First-principles data

Within r²SCAN, MoNi4Pd [F-43m, #216] is found to have a G of 118 GPa, a Young's modulus of 303 GPa, a transverse contraction ratio of 0.29, a volumetric mass density of 10.2 g/cm3, a hydrostatic bulk modulus of 241 GPa and a universal elastic anisotropy (AU) of 0.07.